Crystal & Symmetry & System & Theory & Result \\
\hline
orthorhombic AgPS & Pnma, orthorhombic & +1.5% shear deformation between [010] and [100] & PET-OMAD-S (machine-learned potential) & elastic strain energy 0.124 meV per atom; shear stress 0.150 GPa \\
trigonal Hf$_2$Ta$_3$N$_4$ & P-3m1, trigonal & - & GGA-PBEsol & volume per atom 11.8 Å3/atom \\